First-principles data

formula & symmetry & system & functional & remark & result \\
\hline
SnCdPb$_2$Te$_4$ & P4mm, tetragonal & -1.6% equibiaxial strain in (110) & optPBE-vdW & - & electronic density of states near the Fermi level (within about 0.2 eV) 0.114 states/eV per atom; energy relative to the unstrained structure 6.171 meV atom⁻¹; average in-plane stress (σ$_{xx}$ + σ$_{yy}$)/2 (tensile > 0) -1.858 GPa \\
AlIn$_2$P$_2$As & P$\bar{3}$m1, trigonal & fixed In$_2$AlP$_2$Sb cell & LDA & - & electronic density of states near the Fermi level (within about 0.2 eV) 0.507 states/eV per atom \\
SnNiPd$_2$ & Fm$\bar{3}$m, cubic & fixed Pd$_2$AgSn cell & GGA-PBEsol & - & electronic density of states near the Fermi level (within about 0.2 eV) 0.668 states/eV per atom; average v$_F$ 5.285 10⁵ m/s; max. atomic spin moment m$_s$ 0.000 μB \\
TiNi4Pt & F-43m & - & SCAN+rVV10 & - & electronic density of states near the Fermi level (within about 0.2 eV) 0.882 states/eV per atom \\
Al$_5$W & R32, rhombohedral & - & LDA (VWN) & - & electronic density of states near the Fermi level (within about 0.2 eV) 0.264 states/eV per atom \\
CaOs2Al3 & P4/mmm & - & HSE & - & electronic density of states near the Fermi level (within about 0.2 eV) 0.377 states/eV per atom; G$_H$ 83.84 GPa; Hill-averaged Young's modulus 204.1 GPa; elastic constant C$_{11}$ 272.8 GPa; elastic constant C$_{12}$ 76.78 GPa; elastic constant C$_{13}$ 73.02 GPa \\
In$_2$Zn$_3$Te$_2$ & R$\bar{3}$m, rhombohedral & - & HSE & - & electronic density of states near the Fermi level (within about 0.2 eV) 0.390 states/eV per atom \\
Sc4SbS4 & I4/m & - & TM & - & electronic density of states near the Fermi level (within about 0.2 eV) 0.283 states/eV per atom \\
WCuPtNi & I-4m2 & - & r²SCAN & - & electronic density of states near the Fermi level (within about 0.2 eV) 0.717 states/eV per atom; average v$_F$ 2.982 10⁵ m/s; direction-averaged Drude plasma frequency 3.915 eV; Drude plasma frequency for light polarized in the basal plane 4.588 eV; Drude plasma energy ħω_p along the c axis 1.971 eV; direction-averaged resistivity scaling figure of merit (ρ$_{0λ}$) 11.98 10⁻¹⁶ Ω m² \\
Mo$_2$CP & P6$_3$/mmc, hexagonal & fixed V$_2$CP cell & r²SCAN & doubtful & electronic density of states near the Fermi level (within about 0.2 eV) 0.481 states/eV per atom \\
AlLa$_3$O & Pm$\bar{3}$m, cubic & - & HSE & - & electronic density of states near the Fermi level (within about 0.2 eV) 0.453 states/eV per atom \\
AlAgV$_4$C$_2$ & P$\bar{6}$m2, hexagonal & - & GGA-PBEsol & - & electronic density of states near the Fermi level (within about 0.2 eV) 0.530 states/eV per atom; G$_H$ 106.3 GPa; Hill-averaged Young's modulus 266.7 GPa; elastic constant C$_{11}$ 356.5 GPa; elastic constant C$_{12}$ 92.02 GPa; elastic constant C$_{13}$ 104.5 GPa \\
AlIn$_2$Sc$_3$ & P4/mmm, tetragonal & - & r2SCAN+SOC & - & electronic density of states near the Fermi level (within about 0.2 eV) 0.763 states/eV per atom \\
AuLuGe & P6$_3$mc, hexagonal & uniaxially strained by +2% along [1$\bar{1}$00] & r²SCAN & doubtful: the average over energy may be far from the value at the Fermi level itself, and can even change the other way & electronic density of states near the Fermi level (within about 0.2 eV) 0.157 states/eV per atom \\
Al$_3$GaN$_3$As & P3m1, trigonal & -0.8% equibiaxial strain in (0001) & LDA & - & electronic density of states near the Fermi level (within about 0.2 eV) 0.159 states/eV per atom; energy relative to the unstrained structure 1.243 meV atom⁻¹; average in-plane stress (σ$_{xx}$ + σ$_{yy}$)/2 (tensile > 0) -1.818 GPa \\
Al$_2$GaInN$_3$Sb & Pm, monoclinic & - & WC & - & electronic density of states near the Fermi level (within about 0.2 eV) 0.196 states/eV per atom \\
Al$_2$CuIr & Fm$\bar{3}$m, cubic & - & HSE & - & electronic density of states near the Fermi level (within about 0.2 eV) 0.291 states/eV per atom; average v$_F$ 10.12 10⁵ m/s; G$_H$ 57.48 GPa; Hill-averaged Young's modulus 156.1 GPa; elastic constant C$_{11}$ 209.9 GPa; elastic constant C$_{12}$ 169.2 GPa \\
AgRhMg$_4$ & P4/mmm, tetragonal & - & HSE & - & electronic density of states near the Fermi level (within about 0.2 eV) 0.226 states/eV per atom \\
ordered Nb$_{0.5}$Ta$_{0.5}$Al$_3$ & C2/m, monoclinic & - & HSE & - & electronic density of states near the Fermi level (within about 0.2 eV) 0.088 states/eV per atom \\
Cu$_2$ZrSc & P4mm, tetragonal & - & r2SCAN+SOC & - & electronic density of states near the Fermi level (within about 0.2 eV) 0.863 states/eV per atom; average v$_F$ 2.802 10⁵ m/s \\
Al2NiSi & P63/mmc & - & LDA & - & electronic density of states near the Fermi level (within about 0.2 eV) 0.468 states/eV per atom \\
Ga$_7$Au & Fm$\bar{3}$m, cubic & - & GGA-PBEsol & - & electronic density of states near the Fermi level (within about 0.2 eV) 0.334 states/eV per atom \\
ZnMoSc$_2$ & P4/mmm, tetragonal & - & optB86b-vdW & - & electronic density of states near the Fermi level (within about 0.2 eV) 1.218 states/eV per atom; average v$_F$ 3.430 10⁵ m/s \\
BaIrSiO6 & P312 & +1% uniaxial strain along [11-20] & r2SCAN+rVV10 & - & electronic density of states near the Fermi level (within about 0.2 eV) 0.204 states/eV per atom; spin polarization near E$_F$ 62.59 %; max. atomic spin moment m$_s$ 1.251 μB; energy relative to the unstrained structure 0.675 meV atom⁻¹; σ$_{uniaxial}$ (tensile > 0) 1.554 GPa \\
Ga$_3$Ir$_4$Ge & P4/mmm, tetragonal & - & r2SCAN-L & - & electronic density of states near the Fermi level (within about 0.2 eV) 0.309 states/eV per atom \\
CuPdTi$_2$ & P4/mmm, tetragonal & fixed Sc$_2$PdCu cell & PBEsol+SOC & - & electronic density of states near the Fermi level (within about 0.2 eV) 1.378 states/eV per atom; max. atomic spin moment m$_s$ 0.468 μB; largest magnitude of the atomic orbital moment μ$_L$ 0.004 μB \\
CoRhBaSb$_2$ & I$\bar{4}$m2, tetragonal & - & r2SCAN+rVV10 & - & electronic density of states near the Fermi level (within about 0.2 eV) 0.542 states/eV per atom; spin polarization near E$_F$ 2.30 %; max. atomic spin moment m$_s$ 1.610 μB \\
Ca2NiPt3 & R-3m & - & r²SCAN & - & electronic density of states near the Fermi level (within about 0.2 eV) 0.729 states/eV per atom \\
Al$_3$Rh & Pm$\bar{3}$n, cubic & - & GGA-PBEsol & - & electronic density of states near the Fermi level (within about 0.2 eV) 0.170 states/eV per atom; G$_H$ 94.04 GPa; Hill-averaged Young's modulus 232.1 GPa; elastic constant C$_{11}$ 294.9 GPa; elastic constant C$_{12}$ 70.67 GPa; elastic constant C$_{44}$ 83.60 GPa \\
Ir2NiCuAl4 & Cmmm & - & GGA-PBEsol & - & electronic density of states near the Fermi level (within about 0.2 eV) 0.295 states/eV per atom; G$_H$ 91.61 GPa; Hill-averaged Young's modulus 237.5 GPa; isotropic Poisson ratio (VRH) 0.296; longitudinal wave velocity of the polycrystalline aggregate 5.643 km s⁻¹; v$_t$ (polycrystal) 3.037 km s⁻¹ \\
Al$_2$Cu$_3$Ag$_2$ & C2/m, monoclinic & - & HSE12 & - & electronic density of states near the Fermi level (within about 0.2 eV) 0.212 states/eV per atom \\
CoPtO$_2$ delafossite & - & - & LDA & - & electronic density of states near the Fermi level (within about 0.2 eV) 0.201 states/eV per atom; average v$_F$ 5.712 10⁵ m/s \\